| Compound | Space group | Case | Method | Remark | Result | lab value |
|---|---|---|---|---|---|---|
| monoclinic CsLiCd₃O₄ (cesium lithium cadmium oxide) | Cm, monoclinic | - | PBEsol | doubtful | average high-frequency dielectric constant 5.217; zero-frequency electronic refractive index (directional average) 2.284 | - |
| rhombohedral MgBiO₃ (magnesium bismuth oxide) | R3̄, rhombohedral | - | PBEsol | doubtful | average high-frequency dielectric constant 7.475; zero-frequency electronic refractive index (directional average) 2.734 | - |
| tetragonal ordered Ba₀.₅Sr₀.₅O | P4/mmm, tetragonal | - | AM05 | - | average high-frequency dielectric constant 4.037; zero-frequency electronic refractive index (directional average) 2.009; birefringence (ne − no) 0.000 | - |
| Zn5In2S8 | I-4m2 | - | r2SCAN | - | average high-frequency dielectric constant 5.566; zero-frequency electronic refractive index (directional average) 2.359; birefringence (ne − no) 0.005 | - |
| triclinic CdAlInSeTe₃ | P1, triclinic | - | r2SCAN+D3(BJ)-ATM | - | average high-frequency dielectric constant 7.478; zero-frequency electronic refractive index (directional average) 2.735 | - |
| tetragonal Li₂ZnBr₄ (lithium zinc bromide) | P4̄2m, tetragonal | - | LDA | - | average high-frequency dielectric constant 3.377; zero-frequency electronic refractive index (directional average) 1.838; birefringence (ne − no) -0.005 | - |
| rhombohedral BaBiAsB₂O₇ | R3, rhombohedral | - | r2SCAN+D3(BJ)-ATM | - | average high-frequency dielectric constant 3.737; zero-frequency electronic refractive index (directional average) 1.933; birefringence (ne − no) -0.172 | - |
| monoclinic RbCdIrBr₄Cl₂ | C2, monoclinic | +3.6% biaxial strain in the (100) plane | PBEsol | - | average high-frequency dielectric constant 3.541; zero-frequency electronic refractive index (directional average) 1.882 | - |
| cubic ordered Ba₀.₇₅Ca₀.₂₅Se | Pm3̄m, cubic | - | PBEsol | - | average high-frequency dielectric constant 5.628; zero-frequency electronic refractive index (directional average) 2.372; birefringence (ne − no) 0.000 | - |
| monoclinic K₂ThSnSe₂S₂ | P2/m, monoclinic | - | r2SCAN | - | average high-frequency dielectric constant 5.680; zero-frequency electronic refractive index (directional average) 2.383 | - |
| monoclinic SiC₃N₄ | Pm, monoclinic | - | PBEsol | - | average high-frequency dielectric constant 5.854; zero-frequency electronic refractive index (directional average) 2.420 | - |
| trigonal YAgSe₂ (yttrium silver selenide) | P3̄m1, trigonal | - | EV93 | - | average high-frequency dielectric constant 8.827; zero-frequency electronic refractive index (directional average) 2.971 | - |
| B3 MgSe | - | -1.2% biaxial strain in the (111) plane | r2SCAN | - | average high-frequency dielectric constant 4.246; zero-frequency electronic refractive index (directional average) 2.061; birefringence (ne − no) 0.005 | unstrained MgSe (phase not stated): refractive index 2.44 (at 589 nm); unstrained MgSe (rock-salt, Fm-3m): electronic permittivity 5.95 |
| monoclinic InAlSe₃ (indium aluminum selenide) | Cc, monoclinic | - | PBEsol | doubtful | average high-frequency dielectric constant 7.417; zero-frequency electronic refractive index (directional average) 2.724 | - |
| rhombohedral LiCdP (lithium cadmium phosphide) | R3̄m, rhombohedral | - | PBEsol | doubtful | average high-frequency dielectric constant 10.47; zero-frequency electronic refractive index (directional average) 3.235 | - |
| tetragonal Na₂MgSiS₄ | I4̄2m, tetragonal | - | AM05 | - | average high-frequency dielectric constant 4.580; zero-frequency electronic refractive index (directional average) 2.140; birefringence (ne − no) 0.104 | - |
| monoclinic CsC₂O₂ | C2/m, monoclinic | - | HLE16 | - | average high-frequency dielectric constant 2.331; zero-frequency electronic refractive index (directional average) 1.527 | - |
| Ba2Y2Ag2S2TeSe3 | Cm | - | r2SCAN | - | average high-frequency dielectric constant 6.602; zero-frequency electronic refractive index (directional average) 2.569 | - |
| tetragonal Cs₂O₈IBr | I4̄m2, tetragonal | +1.5% biaxial strain in the (001) plane, other dimensions held | HLE16 | - | average high-frequency dielectric constant 2.126; zero-frequency electronic refractive index (directional average) 1.458; birefringence (ne − no) -0.008 | - |
| MgZnO2 | Cm | - | PBEsol | - | average high-frequency dielectric constant 3.842; zero-frequency electronic refractive index (directional average) 1.960 | - |
| orthorhombic La₂Y₂O₄TeSe | Amm2, orthorhombic | -2% biaxial strain in the (001) plane | GAM | - | average high-frequency dielectric constant 7.012; zero-frequency electronic refractive index (directional average) 2.648 | - |
| tetragonal NaCa₂AsO | P4/mmm, tetragonal | - | SOGGA | doubtful | average high-frequency dielectric constant 8.630; zero-frequency electronic refractive index (directional average) 2.938 | - |
| rock-salt BaO | Fm-3m | -1.2% biaxial strain in the (001) plane | EV93 | - | average high-frequency dielectric constant 4.022; zero-frequency electronic refractive index (directional average) 2.006; birefringence (ne − no) -0.018 | unstrained BaO (Fm-3m): electronic permittivity 4 (square of refractive index), refractive index 1.98 (at 589 nm, made by fusion) |
| orthorhombic SrGe₄Se₅ | Immm, orthorhombic | - | PBEsol | doubtful | average high-frequency dielectric constant 28.33; zero-frequency electronic refractive index (directional average) 5.323 | - |